hexagonal Nb₂Be₃Al(0001) slab (P6₃/mmc, No. 194) by RPBE -> adsorption energy of H by RPBE -0.75 eV, adsorption energy of S by RPBE -2.32 eV, adsorption energy of H less that of S by RPBE 1.58 eV